Calculated properties

the reaction MoCp(CO)2(NO)* → MoCp(CO)2* + NO* on Mo(110) precovered with 11.4 H per nm², 1.75 nm² cell by harmonic transition-state theory on optB88-vdW//rev-vdW-DF2 (remark: the same calculation in rev-vdW-DF2 missed its lab check on clean surfaces' barriers; only an estimate, as no saddle converged; may be too fast, as any rise to the separated fragments isn't counted) -> log10 of the unblocked reaction probability per gas-surface encounter at 300 °C (no blocking by the layer) 0.0
the reaction Ru(tmm)(CO)3* → Ru(CO)3* + tmm* on Ru(0001) precovered with 7.5 H per nm², 1.59 nm² cell, tmm: trimethylenemethane by harmonic transition-state theory on r²SCAN+rVV10//rev-vdW-DF2 (remark: the same calculation in rev-vdW-DF2 missed its lab check on clean surfaces' barriers; DFT didn't follow the whole path; may be too fast, as any rise to the separated fragments isn't counted) -> log10 of the unblocked reaction probability per gas-surface encounter at 300 °C (no blocking by the layer) 0.0
HCHO* → HCO* + H* on Ir(111) already carrying 13.6 × 10¹⁴ F adatoms/cm², 1.03 nm² cell by harmonic transition-state theory on rev-vdW-DF2 (remark: this method missed its lab check on clean surfaces' barriers; any barrier to entering the layer is left out) -> log10 of the unblocked reaction probability per gas-surface encounter at 300 °C (no blocking by the layer) 0.0
the reaction O2* → 2 O* on Rh(111) precovered with 3.0 CH2CHCH2 per nm², 1.01 nm² cell by harmonic transition-state theory on r²SCAN+rVV10//rev-vdW-DF2 (remark: the same calculation in rev-vdW-DF2 missed its lab check on clean surfaces' barriers; any barrier to entering the layer is left out; the slab's lower magnetic state isn't used) -> log10 of the unblocked reaction probability per gas-surface encounter at 300 °C (no blocking by the layer) 0.0